compound, system, functional, remark, result
gas-phase reaction MoO2(tBu-amd)2 + NH3 → MoO2(NH2)(tBu-amd) + HtBu-amd, "tBu-amd: N,N'-di-tert-butylacetamidinato", PBE0-D3(BJ), not checked against measurements; the barrier from the reactants' complex may be much higher, "ΔH‡ (298 K), one step, relative to separated reactants 67.2 kJ mol⁻¹; entropic term ΔS‡ of the one-step barrier at 298 K and 1 bar, measured from separated reactants -173 J/(mol K)"
"WO2Cl2 + Si2H6 → WO(SiH3O)(SiH3)Cl2 (addition, gas phase)", -, PBE0-D3(BJ)//ωB97X-D3(BJ), not checked against measurements, H(TS) − H(separated reactants) at 298 K on the singlet (S = 0) surface 103.7 kJ mol⁻¹
gas-phase reaction SiMe3Cl + H2O → SiMe3(OH) + HCl, -, ωB97M-V//PBE0-D3(BJ) in PySCF, not checked against measurements; the barrier from the reactants' complex may be much higher, "ΔH‡ (298 K), one step, relative to separated reactants 100.0 kJ mol⁻¹"
the gas-phase addition MoOCl3 + SiH4 → Mo(SiH3)(OH)Cl3, -, PW6B95-D3(BJ)//ωB97X-D3(BJ), not checked against measurements, enthalpy barrier at 298 K with respect to the free reactants on the doublet potential energy surface 142.3 kJ mol⁻¹